As + Rb system (two neutral atoms in free space), state: lowest found, energy reference: free atoms by scalar-relativistic Hartree-Fock (remark: not checked against measurements) => interatomic potential at 0.3 Å 7886.0 eV, interatomic potential at 0.35 Å 5314.9 eV, interatomic potential at 0.4 Å 3715.1 eV, interatomic potential at 0.45 Å 2646.6 eV, interatomic potential at 0.5 Å 1950.0 eV, interatomic potential at 0.6 Å 1099.2 eV